## hexagonal WC (space group P-6m2, no. 187), free-standing 0.76 nm thick (10-10) film, asymmetric slab of 6 atomic layers, C-terminated top surface
RPBE on rescaled r2SCAN geometries results
remark: this method missed its lab check on elements' work functions
average work function of the top and bottom surfaces: 5.15 eV

## cubic RhAl (space group Pm-3m, no. 221), rhodium antisite on the aluminum site (Rh(Al))
RPBE + defect scattering theory results
remark: not checked against measurements; may not be converged with the cell's size
Δρ_0/c in the dilute limit: 19.0 μΩ cm per at.%

## Pca2₁ Hf0.5Zr0.5O2 with 3.12% Mg on cation sites, compensated by vacancies on 1.56% of O sites, (111) film with ε_xx = ε_yy = +2% in the film plane, one quasirandom Zr16Hf15MgO63 supercell, monodomain, index 1 for the long axis, index 3 for the polarization direction relative to fluorite
DFT-LDA results
remark: not checked against measurements
piezoelectric tensor element e33: -1.12 C/m2
piezoelectric tensor element e31: -1.13 C/m2
piezoelectric tensor element e32: -1.48 C/m2
piezoelectric tensor element e15: -0.14 C/m2
piezoelectric tensor element e24: 0.94 C/m2

## gas-phase reaction BMe(NMe2)2 → BMe(NMe2) + NMe2
ωB97M-V//PBE0-D3(BJ) results
remark: not checked against measurements
enthalpy of bond dissociation at 298 K: 460.0 kJ mol⁻¹
Gibbs free energy change of the reaction at 298 K and 1 bar: 400 kJ mol⁻¹
Gibbs free energy change of the reaction at 500 K and 1 bar: 360 kJ mol⁻¹
Gibbs free energy change of the reaction at 700 K and 1 bar: 321 kJ mol⁻¹

## gaseous bis(1-dimethylamino-2-propoxo)nickel (Ni(dmap)2), N atom (bonded to 3 C and Ni; one of 2 alike), isolated-molecule calculation
RPBE ΔSCF on r2SCAN+rVV10 geometries results
remark: its lab check passed, but lacked some of these elements
E_B(N 1s) (E_vac = 0, calibrated to one experimental line): 405.42 eV
ΔE_B(N 1s) relative to N bound to 3 H in NH3(g): -0.10 eV

## CHC(O)CHO adsorbate on Cu(111)
r2SCAN+rVV10//rev-vdW-DF2 results
remark: the same calculation in rev-vdW-DF2 missed its lab check
formation energy w.r.t. CH4(g) + H2O(g) + H2(g): 5.81 eV

## the aqueous cleavage of the Si-Cl bond of SiH3-Cl by water (helped by HF), 3 further explicit waters, etchant at 1 mol/L, associative path
PBE0-D3(BJ)/SMD//B3LYP-D4 results
remark: this method missed its lab check; no saddle was found, so a constrained structure stands in for it
free energy of the Si–O bond-forming transition state TS1 relative to the isolated reactants at 25 °C: 27.3 kJ mol⁻¹

## reactant complex (RC) of Al(CH3)3(g) + SiH(OSiH3)3(g) → Al(Si(OSiH3)3)(CH3)2(g) + CH4(g), singlet; second reactant: a molecular model of a hydride; surface modeled: silica
ωB97X-D3(BJ) results
molar entropy at 298 K and 1 bar referenced to the isolated reactants: -187.0 J/(mol K)
Al···O separation in the additional bonding contact between the reactants: 2.03 angstrom
Mayer bond index of the additional Al–O bond joining the two reactants: 0.36
sum of Hirshfeld atomic charges Σq over the fragment from reactant 1: -0.22 e

## Si, substitutional tantalum (Ta(Si)), charge state -1, S = 1, approximately T_d symmetry
PBEsol on HSE06 geometries results
summed spin population Σρ(Si): 1.08 electrons
summed spin population Σρ(Ta): 0.92 electrons

## vapor-phase oxidative addition of CH3CH2I at the metal center of Ru(dmbd)(CO)2 leading to Ru(C2H5)(dmbd)I(CO)2, dmbd: 2,3-dimethylbutadiene
PW6B95-D3(BJ)//ωB97X-D3(BJ) results
remark: the same calculation in ωB97M-V missed its lab check on activation energies; backside and radical paths weren't searched
298 K activation enthalpy for the singlet channel measured from the separated-reactant asymptote: 43.3 kJ mol⁻¹

## orthorhombic Ti3B4 (space group Immm, no. 71)
r2SCAN meta-GGA results
remark: not checked against measurements
ρ₀λ product along a (constant mean free path approximation): 8.61 ×10⁻¹⁶ Ω m²
(ρ₀λ)_b, constant mean free path: 19.5 ×10⁻¹⁶ Ω m²
product of bulk resistivity and electron mean free path for current along c, with constant mean free path: 21.3 ×10⁻¹⁶ Ω m²
direction-averaged ρ₀λ product (constant mean free path approximation): 14.0 ×10⁻¹⁶ Ω m²

## In2O3 in the amorphous phase, O atom (bonded to 3 In at 2.03 to 2.09 Å), no defects, quench #3
LAK on r2SCAN geometries results
remark: such values missed their lab check; a learned potential made the glass
nuclear quadrupole coupling constant C_Q of ¹⁷O: 5.38 MHz

## few-layer MoS2 (4 layers) with AbA CaC AcA CaC stacking order, anion positions in capital letters, lowest atomic plane first
r2SCAN+rVV10 results
remark: not checked against measurements
wavefunction weight on layer 1 from the bottom at the conduction band edge E_c: 8 %
wavefunction weight on layer 2 from the bottom at the conduction band edge E_c: 33 %
wavefunction weight on layer 3 from the bottom at the conduction band edge E_c: 42 %
wavefunction weight on layer 4 from the bottom at the conduction band edge E_c: 17 %

## aqueous equilibrium [Au(S2O3)(H2O)]⁻ + S2O3²⁻ ⇌ [Au(S2O3)2]³⁻ + H2O, ligand, in any protonation state: thiosulfate
PBE0-D3(BJ)/SMD//B3LYP-D4 with 12 explicit outer waters results
remark: the same calculation in ωB97M-V/SMD missed its lab check; the method's mean absolute error on like measurements is 2.2 log units
lg K for complex formation at 25 °C: 11.4

## amorphous Ga-Zn oxide (Ga:Zn = 1:2), Zn atom (with a share of the trapped electrons; neighbours O at 2.05, 2.14 and 2.14 Å; nearest metal Ga at 2.46 Å; 2.31 Å from the defect) at interstitial H (charge -1; as a hydroxyl; nearest metals Ga at 2.3 Å, Zn at 2.3 Å, Zn at 2.4 Å, Zn at 2.6 Å and Zn at 2.7 Å)
LAK ΔSCF on r2SCAN geometries results
remark: not checked against measurements; a learned potential made the glass; metals trap two of the electrons, and in HSE06 such forms are almost never as stable as charge +1; includes a lasting rearrangement of the glass; without the cell's charged background, about 0.2 eV higher per unit of positive charge
Zn 2p binding energy relative to the average for zinc in the defect-free film: -0.17 eV

## SiHMe3 adsorbed on amorphous Si3N4 with 4.3 NH2 and 4.3 NH per nm², coverage 0.86 per nm², intact
ωB97M-V//r2SCAN+rVV10 results
remark: not checked against measurements; one small patch, and a learned potential made the glass; the surface is metastable, as it has a lower form; at best metastable, as a reacted form is lower in r2SCAN+rVV10
adsorption energy, defined as E(adsorbate/surface) − E(surface) − E(free adsorbate): -0.51 eV